First-principles data

Crystal & Space group & Functional & Remark & Mixing energy relative to SiO2 and SnO2 in the Fd-3m structure [meV/atom] \\
\hline
SnSi3O8 & P-4m2 & PBEsol+D3(BJ) & doubtful: it includes the strain energy of another functional's geometry & 27.73 \\
O4SiSn & F-43m & PBEsol & - & 17.34 \\
O8SiSn3 & P-4m2 & HSE06 & doubtful: the cell and its end members may not have kept one structure & 25.29 \\